rhombohedral MgZrF₆ in R3̄, rhombohedral / DD-r2SCANH with spin-orbit coupling / calculated band gap Eg 13.26 eV